Calculated properties

YCuAlGa (space group Cmc21); PBEsol; density of states within about 0.2 eV of the Fermi energy: 0.413 states/eV per atom; G_VRH: 55.74 GPa; Young's modulus (Voigt–Reuss–Hill average): 139.6 GPa; Poisson's ratio (Hill): 0.252; polycrystalline longitudinal elastic wave velocity v_l: 5.313 km/s; transverse sound velocity v_t of the polycrystalline aggregate: 3.059 km/s
Ag5Ni3 (space group P2/m); MACE-MPA-0 (machine-learned potential); formation energy per atom: 0.2 eV/atom